Compound & Case & Functional & Remark & Result \\
\hline
amorphous-phase GeSe2 & one H2O molecule, at one supercell's bottleneck, with a closest H–Se contact of 2.26 Å and its centre 2.05 Å from the nearest atom of the empty host & transition-state theory on r²SCAN+rVV10 & not checked against measurements; a learned potential made the glass; may hold only below about 10^3 Pa; a lower path may be missing; uncertain by an order of magnitude or more; a real film may be far more permeable & log₁₀[P/(mol m⁻¹ s⁻¹ Pa⁻¹)] (that cell, dilute gas, 25 °C) -19.7 \\
amorphous-phase GeS2 & one H2O molecule, at one supercell's bottleneck, with a closest H–S contact of 2.76 Å and its centre 2.97 Å from the nearest atom of the empty host & transition-state theory on r²SCAN+rVV10 & not checked against measurements; a learned potential made the glass; what the saddle joins is unconfirmed; the top is approximate, as no saddle converged; uncertain by an order of magnitude or more; a real film may be far more permeable & log₁₀[P/(mol m⁻¹ s⁻¹ Pa⁻¹)] (that cell, dilute gas, 200 °C) -12.2; log₁₀[P/(mol m⁻¹ s⁻¹ Pa⁻¹)] (that cell, dilute gas, 400 °C) -12.4 \\
amorphous-phase Hf2Si2O5N2 & one H2O molecule, at one supercell's bottleneck, with a closest H–O contact of 1.79 Å and its centre 1.18 Å from the nearest atom of the empty host & transition-state theory on r²SCAN+rVV10 & not checked against measurements; a learned potential made the glass; bonds of the glass change; may hold only below about 10^-5 Pa; for the intact gas, which may also react with the glass; the gas reacts beyond the saddle; uncertain by an order of magnitude or more; a real film may be far more permeable & log₁₀[P/(mol m⁻¹ s⁻¹ Pa⁻¹)] (that cell, dilute gas, 25 °C) -53.6 \\
amorphous HfAl2O5 & one triplet O2 molecule, at one cell's bottleneck, in a ring of 3 Al, 1 Hf and 4 O atoms, centred 1.84 Å from the nearest atom of the undisturbed glass, closest contact O to O 2.11 Å & transition-state theory on r²SCAN+rVV10 & not checked against measurements; a learned potential made the glass; bonds of the glass change; the search can miss sites where the gas takes an electron or reacts; for the intact gas, which may also react with the glass; the gas is partly an ion, which semilocal DFT favours; some of the gas's spin passes to the glass; another electronic state may be lower; a lower path may be missing; uncertain by an order of magnitude or more; a real film may be far more permeable & log₁₀[P/(mol m⁻¹ s⁻¹ Pa⁻¹)] (that cell, dilute gas, 25 °C) -72.1; log₁₀[P/(mol m⁻¹ s⁻¹ Pa⁻¹)] (that cell, dilute gas, 200 °C) -51.4; log₁₀[P/(mol m⁻¹ s⁻¹ Pa⁻¹)] (that cell, dilute gas, 400 °C) -40.8 \\
amorphous-phase InGaZnO4 & one Kr atom, at one cell's bottleneck, in a ring of 3 In, 3 Zn and 6 O atoms, centred 2.04 Å from the nearest atom of the undisturbed glass, closest contact Kr to O 2.64 Å & transition-state theory on r²SCAN+rVV10 & not checked against measurements; a learned potential made the glass; bonds of the glass change; a lower path may be missing; uncertain by an order of magnitude or more; a real film may be far more permeable & log₁₀[P/(mol m⁻¹ s⁻¹ Pa⁻¹)] (that cell, dilute gas, 25 °C) -94.6; log₁₀[P/(mol m⁻¹ s⁻¹ Pa⁻¹)] (that cell, dilute gas, 200 °C) -65.0; log₁₀[P/(mol m⁻¹ s⁻¹ Pa⁻¹)] (that cell, dilute gas, 400 °C) -50.0 \\